According to r2SCAN, Li4MgO3(010) surface (Imm2) (remark: on (010), next to Li and O) has an energy of H2's fragments side by side in r2SCAN of -0.37 eV.
According to r2SCAN, Mg5Ni2ZnSb2Te4(0001) surface (R3m) (remark: on the first side of (0001), next to Ni and Zn) has an energy of H2's fragments side by side in r2SCAN of -0.71 eV.
According to r2SCAN, PdTiCl6(112) surface (I4_122) (remark: on (112), next to Cl and Pd) has an energy of H2's fragments side by side in r2SCAN of -0.07 eV.
At the r2SCAN level, La3NiInS7(10-10) surface (P6_3) (remark: on (10−10), next to In and S) shows an energy of H2's fragments side by side in r2SCAN of 0.52 eV.
At the r2SCAN level, the (001) surface of Ni2Mn2Th5N9 (Immm) (remark: on (001), next to N and Th) shows an energy of H2's fragments side by side in r2SCAN of -0.30 eV.
At the r2SCAN level, ZrGe2(021) surface (Cmcm) (remark: on (021), nearest to Ge) shows an energy of H2's fragments side by side in r2SCAN of -0.21 eV.
At the r2SCAN level, ZrAl2Si(001) surface (Pmma) (remark: on (001), next to Al) shows an energy of H2's fragments side by side in r2SCAN of 0.03 eV.
According to r2SCAN, Mn2Cr5SbO12(001) surface (P-1) (remark: on (001), next to Mn and O) has an energy of H2's fragments side by side in r2SCAN of -0.18 eV.
According to r2SCAN, La2Y2NiBi3S(01-18) surface (R3m) (remark: on the Ni side of (01−18), next to Ni) has an energy of H2's fragments side by side in r2SCAN of -0.65 eV.
According to r2SCAN, Na5InO4(101) surface (Pmmn) (remark: on (101), next to Na and O) has an energy of H2's fragments side by side in r2SCAN of -1.18 eV.
According to r2SCAN, Rb3Cr7O12(001) surface (C2/m) (remark: on (001), next to Cr, O and Rb) has an energy of H2's fragments side by side in r2SCAN of -0.50 eV.
At the r2SCAN level, Ti2GeSe(001) surface (Pmma) (remark: on the Ge side of (001), next to Ge and Ti) shows an energy of H2's fragments side by side in r2SCAN of -0.45 eV.